When L12 CrPt3 (space group Pm-3m) is calculated with PBEsol, the spin-resolved plasma frequency ω_p (each spin) is 2.8 eV, the density of states at the Fermi level per spin is 0.66 per eV per atom, the electron-phonon coupling strength for carriers of either spin is 0.37 and the electron–phonon transport coupling constant λ_tr for carriers of either spin is 0.41. When La5InAl5 (space group P-6m2) is calculated with r2SCAN, the unscreened plasma frequency is 2.1 eV, the Fermi-surface rms of the electron group velocity is 0.28 ×10⁶ m/s, the Fermi-level density of states g(E_F) summed over spin is 0.60 per eV per atom, the EPC constant λ is 0.49, the electron-phonon coupling parameter for transport is 0.51 and the phonon energy at which the cumulative transport electron-phonon coupling reaches half its total is 10 meV. We ran PBEsol + SOC on TiW7 (space group P4/mmm) and found that its unscreened plasma frequency is 5.9 eV, its Fermi-surface rms of the electron group velocity is 0.72 ×10⁶ m/s, its logarithmic average phonon frequency ω_log is 20 meV, its λ-weighted rms phonon frequency √⟨ω²⟩ is 23 meV, its λ⟨ω²⟩ is 94 meV² and its phonon energy at which the cumulative electron-phonon coupling λ(ω) reaches half its total is 20 meV. When NaPt3B (space group P6/mmm, #191) is calculated with r2SCAN, the plasma frequency along the a axis is 5.2 eV and the plasma frequency ω_p along c is 5.9 eV.